{"formula": "amorphous Al2O3 with 7.2 OH per nm²", "case": "inhibitor layer of benzenethiol (bound by PhSH + OH* → C6H5S* + H2O), 1.11 nm² cell, 0.9 molecules per nm²", "xc": "r2SCAN+rVV10", "remark": "one patch of a glass that a learned potential made; the slab has a lower form", "A_vdW/A_surface, with A_vdW the area covered by the molecules' van der Waals spheres": 0.36, "maximum pinhole diameter [Å]": 7.2, "average adsorbate height above the surface (to the top atom of each molecule) [Å]": 2.2}
{"formula": "amorphous HfO₂ with 6.7×10¹⁴ OH/cm²", "case": "full inhibitor layer of diethyl disulfide (bound by Et2S2 → Et2S2*), 1.19 nm² cell, 0.8 molecules per nm²", "xc": "r2SCAN+rVV10", "remark": "one more molecule would fit; one patch of a glass that a learned potential made; this layer may not form", "A_vdW/A_surface, with A_vdW the area covered by the molecules' van der Waals spheres": 0.33, "maximum pinhole diameter [Å]": 7.5, "average adsorbate height above the surface (to the top atom of each molecule) [Å]": 2.8}
{"formula": "clean Mo(110)", "case": "inhibitor layer of butanethiol (bound by BuSH → C4H9S* + ½ H2), 1.54 nm² cell, 0.7 molecules per nm²", "xc": "r2SCAN+rVV10", "A_vdW/A_surface, with A_vdW the area covered by the molecules' van der Waals spheres": 0.20, "maximum pinhole diameter [Å]": 8.9, "average adsorbate height above the surface (to the top atom of each molecule) [Å]": 5.0}
{"formula": "pristine TiN(100)", "case": "inhibitor layer of 1,3-dimethylimidazol-2-ylidene (bound by IMe → C5H7N2* + ½ H2), 1.78 nm² cell, 0.6 molecules per nm²", "xc": "r2SCAN+rVV10", "A_vdW/A_surface, with A_vdW the area covered by the molecules' van der Waals spheres": 0.17, "maximum pinhole diameter [Å]": 10.7, "average adsorbate height above the surface (to the top atom of each molecule) [Å]": 5.4}
{"formula": "amorphous TiO₂ with 4.1×10¹⁴ OH/cm²", "case": "inhibitor layer of ethanol (bound by EtOH + OH* → C2H5O* + H2O), 1.46 nm² cell, 0.7 molecules per nm²", "xc": "r2SCAN+rVV10", "remark": "one patch of a glass that a learned potential made; sensitive to the site", "A_vdW/A_surface, with A_vdW the area covered by the molecules' van der Waals spheres": 0.14, "maximum pinhole diameter [Å]": 9.8, "average adsorbate height above the surface (to the top atom of each molecule) [Å]": 1.3}
{"formula": "bare Ru(0001)", "case": "inhibitor layer of butanethiol (bound by BuSH → C4H9S* + ½ H2), 1.57 nm² cell, 0.6 molecules per nm²", "xc": "r2SCAN+rVV10", "A_vdW/A_surface, with A_vdW the area covered by the molecules' van der Waals spheres": 0.20, "maximum pinhole diameter [Å]": 9.0, "average adsorbate height above the surface (to the top atom of each molecule) [Å]": 4.8}
{"formula": "methyl-terminated amorphous SiO₂ with residual OH (2.8 Si-CH₃ and 1.4 OH per nm²), a model of SiOCH", "case": "full inhibitor layer of octylphosphonic acid (bound by OctPO3H2 + OH* → PC8H18O3* + H2O), 1.45 nm² cell, 0.7 molecules per nm²", "xc": "r2SCAN+rVV10", "remark": "another form might fill its gaps; one patch of a glass that a learned potential made; the slab may have a lower form", "A_vdW/A_surface, with A_vdW the area covered by the molecules' van der Waals spheres": 0.41, "maximum pinhole diameter [Å]": 6.8, "average adsorbate height above the surface (to the top atom of each molecule) [Å]": 3.7}
{"formula": "amorphous Si3N4 with 4.3 NH2 and 4.3 NH per nm²", "case": "full inhibitor layer of butanal (bound by butanal → C4H8O*, opening a bond of the surface), 1.16 nm² cell, 0.9 molecules per nm²", "xc": "r2SCAN+rVV10", "remark": "one more molecule would fit; one patch of a glass that a learned potential made; the slab has a lower form; this layer may not form", "A_vdW/A_surface, with A_vdW the area covered by the molecules' van der Waals spheres": 0.18, "maximum pinhole diameter [Å]": 9.6, "average adsorbate height above the surface (to the top atom of each molecule) [Å]": 5.4}
{"formula": "clean Pt(111)", "case": "inhibitor layer of aniline (bound by aniline → aniline*), 1.67 nm² cell, 0.6 molecules per nm²", "xc": "r2SCAN+rVV10", "A_vdW/A_surface, with A_vdW the area covered by the molecules' van der Waals spheres": 0.24, "maximum pinhole diameter [Å]": 8.6, "average adsorbate height above the surface (to the top atom of each molecule) [Å]": 2.9}
{"formula": "hydroxylated rutile SnO2(110), with 4.7 terminal OH and 4.7 bridging OH per nm²", "case": "inhibitor layer of butanethiol (bound by BuSH + OH* → C4H9S* + H2O), 1.29 nm² cell, 0.8 molecules per nm²", "xc": "r2SCAN+rVV10", "remark": "this layer may not form", "A_vdW/A_surface, with A_vdW the area covered by the molecules' van der Waals spheres": 0.25, "maximum pinhole diameter [Å]": 7.5, "average adsorbate height above the surface (to the top atom of each molecule) [Å]": 4.0}